Simulation summary

r²SCAN+rVV10 run on Cs2NaTlBi2 [Ibam] finished: energy separation between the two highest valence bands = 0.09 eV
r²SCAN+rVV10 run on BaGa2Se4 [I422] finished: energy separation between the two highest valence bands = 0.00 eV
r²SCAN+rVV10 run on Na2HgCdBr6 [R3] finished: energy separation between the two highest valence bands = 0.00 eV
r²SCAN+U run on ZnNiPt2O6 [Cmmm] finished: energy separation between the two highest valence bands = 0.99 eV
r2SCAN run on PaTaO5 [C2/c] finished: energy separation between the two highest valence bands = 0.24 eV
r2SCAN run on BaMg2P2 [I4/mmm] finished: energy separation between the two highest valence bands = 0.65 eV
r²SCAN+rVV10 run on C12H34Cl2N2O2 [P-1] finished: energy separation between the two highest valence bands = 0.00 eV
r2SCAN run on Ca4PNBr2 [P2/m] finished: energy separation between the two highest valence bands = 0.40 eV
r²SCAN+rVV10 run on Lu2CBr2 [R-3m] finished: energy separation between the two highest valence bands = 0.00 eV
r2SCAN run on K2MgWO2(PO4)2 [P41212] finished: energy separation between the two highest valence bands = 0.00 eV
r²SCAN+rVV10 run on Sr2PaScBi4 [P2/m] finished: energy separation between the two highest valence bands = 0.00 eV
r2SCAN run on IrS2Br [R-3m] finished: energy separation between the two highest valence bands = 0.23 eV